Compound  Symmetry  Functional  Formation energy per atom [eV/atom]
BaY4Ge3Si2O17  P21/m  HSE  -2.93
Sr3Cu4O8  Ibam  r2SCAN+U  -1.75